First-principles data

* tetragonal TiAu4Al3 in P4/mmm: LDA density of states within about 0.2 eV of the Fermi level 0.321 states/eV per atom
* orthorhombic Ga2NSb in Pmc2_1, uniaxial strain ∥ [100]: +1.2%: LDA density of states within about 0.2 eV of the Fermi level 0.190 states/eV per atom
* RbO3 in P21: r2SCAN density of states within about 0.2 eV of the Fermi level 0.871 states/eV per atom
* rhombohedral PtTe in R-3m, +1.6% (0001) biaxial strain: HSE06+D3(BJ) density of states within about 0.2 eV of the Fermi level 0.368 states/eV per atom, mean Fermi velocity 10.03 10⁵ m/s, energy relative to the unstrained cell 5.877 meV/atom, mean in-plane stress, positive in tension 2.748 GPa
* orthorhombic ScTi3N4 in Cmmm: HSE06 density of states within about 0.2 eV of the Fermi level 0.280 states/eV per atom
* tetragonal NaPtAgGe2 in I-4m2: r2SCAN density of states within about 0.2 eV of the Fermi level 0.380 states/eV per atom, shear modulus (Hill average) 16.61 GPa, Young's modulus (Hill average) 46.41 GPa, elastic constant C11 110.5 GPa, elastic constant C12 34.59 GPa, elastic constant C13 71.95 GPa
* monoclinic TiW2N3 in Cm: PBEsol density of states within about 0.2 eV of the Fermi level 0.315 states/eV per atom, Drude plasma energy (mean over directions) 4.281 eV, resistivity times mean free path, ρλ (mean over directions) 13.08 10⁻¹⁶ Ω m²
* Zr2TiCu in P42/mmc: HSE06 density of states within about 0.2 eV of the Fermi level 0.710 states/eV per atom
* HfTiNbGa in P4mm: r2SCAN density of states within about 0.2 eV of the Fermi level 0.954 states/eV per atom, mean Fermi velocity 3.645 10⁵ m/s
* 3R-TaSe2, sheared by +4.5% between the [1-100] and [11-20] axes: HSE06+D3(BJ) density of states within about 0.2 eV of the Fermi level 0.588 states/eV per atom, mean Fermi velocity 3.602 10⁵ m/s, energy relative to the unstrained cell 8.912 meV/atom, shear stress 3.075 GPa
* B2 TiCo in Pm-3m, +4.5% shear strain between [001] and [110]: r²SCAN+rVV10 density of states within about 0.2 eV of the Fermi level 0.603 states/eV per atom, mean Fermi velocity 4.187 10⁵ m/s, spin polarisation near the Fermi level 66.13 %, largest spin moment on one atom 1.361 μB, energy relative to the unstrained cell 7.820 meV/atom, shear stress 4.177 GPa
* tetragonal CaLa2Mg in P4mm: PBEsol density of states within about 0.2 eV of the Fermi level 1.162 states/eV per atom, mean Fermi velocity 2.886 10⁵ m/s, shear modulus (Hill average) 15.97 GPa, Young's modulus (Hill average) 39.57 GPa, elastic constant C11 48.11 GPa, elastic constant C12 6.87 GPa